DFT results

* K2SBr6 in Fm-3m: PBEsol+D3(BJ) cell volume per atom 27 Å³ per atom
* MgZrO<sub>3</sub> (magnesium zirconium oxide) in R3c: HSE06 cell volume per atom 11 Å³ per atom
* Sr-Cd-In-Sn compound Sr<sub>4</sub>CdInSn<sub>2</sub> in Pmm2: PBEsol cell volume per atom 34 Å³ per atom
* CoCa<sub>2</sub>TeO<sub>6</sub> in P2<sub>1</sub>/c: r²SCAN (remark: doubtful: the cell isn't fully relaxed) cell volume per atom 12 Å³ per atom
* KNa2AsO4 in I-42m: optB86b-vdW cell volume per atom 15 Å³ per atom
* SiC<sub>2</sub>N<sub>4</sub> in Pn-3m: SCAN+rVV10 cell volume per atom 21 Å³ per atom
* BaSrHfSe<sub>4</sub> (barium strontium hafnium selenide) in Pm: HSE06 cell volume per atom 32 Å³ per atom
* InGa3AsSb3 in R3m: PET-OMat-S (machine-learned potential) cell volume per atom 30 Å³ per atom
* CoTeO<sub>3</sub> in Pnma: r²SCAN (remark: not the ground state) cell volume per atom 12 Å³ per atom
* CoTeI in P2<sub>1</sub>/m: rev-vdW-DF2 cell volume per atom 25 Å³ per atom
* Sr<sub>2</sub>CdSb<sub>2</sub> (strontium cadmium antimonide) in Cmc2<sub>1</sub>: MACE-MPA-0 (machine-learned potential) cell volume per atom 34 Å³ per atom
* TaPdTe5 in Cmcm: rev-vdW-DF2 cell volume per atom 28 Å³ per atom